LaBiAl2O6 in P4/nbm, No. 125 was studied in PBE+D3(BJ) (remark: doubtful: it includes the strain energy of another functional's geometry), where its ΔE relative to the I-42m configuration equals 2.205 meV/atom.
SrPbHf2O6 in P42/mcm, No. 132 was studied in LDA (remark: doubtful: it includes the strain energy of another functional's geometry), where its ΔE relative to the I-42m configuration equals 1.157 meV/atom.
Zn4Se2TeS in Pmm2, No. 25 was studied in HSE06 (remark: doubtful: it includes the strain energy of another functional's geometry), where its ΔE relative to the I-42m configuration equals 4.151 meV/atom.
BaSrHf2O6 in P42/mcm, No. 132 was studied in PBE, where its ΔE relative to the I-42m configuration equals 2.075 meV/atom.
Within WC, Hf3ZrO8 in Amm2, No. 38 (remark: doubtful: it includes the strain energy of another functional's geometry) is found to have a ΔE relative to the I-42m configuration of -0.012 meV/atom.
Within LAK, BaPbRu2O6 in P42/mcm, No. 132 (remark: doubtful: it includes the strain energy of another functional's geometry) is found to have a ΔE relative to the I-42m configuration of 6.047 meV/atom.